4H-SiC, (C_{Si} + N_{C}) complex, 4H structure, net charge -1, Cs-symmetric geometry by RPBE at r²SCAN's lattice => mean distance from C to 3 C neighbours (for the defect's C) 1.592 Å, mean distance from N to 3 Si neighbours (for the defect's N) 1.777 Å